DFT results

Formula; System; Method; Remark; Effective correlation energy U for defect charge q = -1 [eV]
interstitial O near the interfaces of SiO2 on 4H-SiC(0001) and (000-1); d = 7.2 Å into 4H-SiC, interface 1, 4H-SiC (0001) (Si face)/SiO2, q = +2: bonded to 1 C + 2 Si, q = -2: bonded to 4 Si; HSE06; "one site in one model; this method missed its lab check"; -3.23